DFT results

ordered In0.2Ga0.8As [Cm], neutral antisite In on the Ga sublattice (InGa) (site 2 of 4), 30-atom cell, μi = μi(pure element) | MACE-MPA-0 (machine-learned potential) | defect formation energy: 0.32 eV
TaW2C3 [P-6m2], neutral Ta-on-W antisite, 24-atom cell, from the pure elements | DFT (PBE) (remark: doubtful: it includes the strain energy of another functional's geometry) | defect formation energy: 0.13 eV
MgCd4ZnSe6 [Cm], neutral Mg interstitial (Mg_i), 36-atom cell, μi = μi(pure element) | WC (remark: doubtful: it includes the strain energy of another functional's geometry) | defect formation energy: 0.16 eV
Cd7S5Se2 [R3m], neutral Cd-site vacancy (VCd) (site 4 of 7), 42-atom cell, μi = μi(pure element) | PET-OMat-S (machine-learned potential) | defect formation energy: 3.65 eV